formula, system, theory, remark, initial-state S 2p binding-energy shift caused by the defect (one atom 3.6 Å from the defect's centre) [eV], initial-state Mo 3d binding-energy shift caused by the defect (one atom 3.9 Å from the defect's centre) [eV], initial-state Si 2p binding-energy shift caused by the defect (one atom 4.0 Å from the defect's centre) [eV], initial-state Si 2p binding-energy shift caused by the defect (one atom 4.1 Å from the defect's centre) [eV], initial-state O 1s binding-energy shift caused by the defect (one atom 4.1 Å from the defect's centre) [eV], initial-state Si 2p binding-energy shift caused by the defect (one atom 4.2 Å from the defect's centre) [eV]
a-SiO2-coated MoS2 monolayer, "O dangling bond (backed by one Si) (charge -1; 0.7 Å into the amorphous SiO2 from the interface; nearest its centre are O at 0.0 Å, Si at 1.5 Å and O at 2.7 Å) in a stack", PBEsol on HSE06+D3(BJ) geometries, atoms' shifts narrowly missed their lab check; one small model of the interface, -0.39, -0.45, -0.76, -0.73, -0.53, -0.76